{"compound": "LaCoIn5", "space_group": "P4/mmm", "system": "Pd incorporated on the Co sublattice, 1 in 4", "method": "HSE", "density of states within about 0.4 eV of the Fermi level [states/eV per atom]": 0.364}
{"compound": "Sr3PtSn3", "space_group": "P-1", "system": "Ca substituting for Sr (15-fold site), 1 in 12", "method": "HSE", "density of states within about 0.4 eV of the Fermi level [states/eV per atom]": 0.329}
{"compound": "Ag4Cu(101) surface", "space_group": "I4/m", "system": "10.0 Å film", "method": "GGA-PBEsol", "remark": "doubtful", "density of states within about 0.2 eV of the Fermi level [states/eV per atom]": 0.326}
{"compound": "TaGeSb(100) surface", "space_group": "P4/nmm", "system": "5.6 Å film", "method": "DFT-LDA", "density of states within about 0.2 eV of the Fermi level [states/eV per atom]": 0.823}